Task: estimate the PBE0-D3(BJ) result for gaseous Co(C5Me5)2.
Answer: shortest Co-C distance (centre to ligand) 2.060 Å, longest Co-C distance (centre to ligand) 2.127 Å, intrinsic atomic orbital charge on the central Co 0.89 e and Bader charge on the central Co 0.72 e

Q: What does PBE0-D3(BJ) give for gaseous Co(CO)4?
A: The shortest Co-C distance (centre to ligand) is 1.809 Å, the longest Co-C distance (centre to ligand) is 1.819 Å, the intrinsic atomic orbital charge on the central Co is 0.67 e and the Bader charge on the central Co is 0.63 e.

Q: What does ωB97X-D3(BJ) give for gaseous Co(EtCp) (name: (ethylcyclopentadienyl)cobalt)?
A: The shortest Co-C distance (center to ligand) is 2.116 Å and the longest Co-C distance (center to ligand) is 2.121 Å.

Q: What does ωB97X-D3(BJ) give for gaseous CoCp(CO)2⁻ (doublet, anion of: dicarbonyl(cyclopentadienyl)cobalt)?
A: The shortest Co-C distance (center to ligand) is 1.787 Å, the longest Co-C distance (center to ligand) is 2.330 Å, the C-Co-C angle is 98 degrees and the C-Co-Cp angle is 131 degrees.